First-principles data

adsorbate-free Ta(110), C atom (in C8H13Pt; bonded to H, 2 C and Pt, and to Ta of the surface) of reacted Pt(MeCp)Me3 (split into C8H13Pt (on Ta) and CH3 (on Ta)), adsorption density 0.81 nm⁻²
functional: r²SCAN ΔSCF on r²SCAN+rVV10 geometries
remark: not checked against measurements; other products may be lower
core-level C 1s binding-energy shift (relative to C bonded to H, 2 C and Pt in gaseous Pt(MeCp)Me3, a mean over 2 such atoms, after adding the adsorbate-free surface's work function): -1.03 eV
initial-state part of the C 1s shift (relative to C bonded to H, 2 C and Pt in gaseous Pt(MeCp)Me3, a mean over 2 such atoms, after adding the adsorbate-free surface's work function): 1.17 eV
final-state (screening) part of the C 1s shift (relative to C bonded to H, 2 C and Pt in gaseous Pt(MeCp)Me3, a mean over 2 such atoms, after adding the adsorbate-free surface's work function): -2.20 eV

AlH3(N(CH3)3) adsorbed on Al-terminated θ-CuAl2(001) precovered with 1.1 hfac per nm², 1.83 nm² cell, hfac: hexafluoroacetylacetonate
functional: rev-vdW-DF2
shortest bond from adsorbate Al to surface Cu: 2.56 Å
shortest bond from adsorbate Al to surface Al: 2.79 Å
shortest bond from adsorbate H to surface Al: 1.73 Å
Al-N bond length within the adsorbate: 2.08 Å
C-N bond length within the adsorbate: 1.49 Å
longest Al-H bond length within the adsorbate: 1.82 Å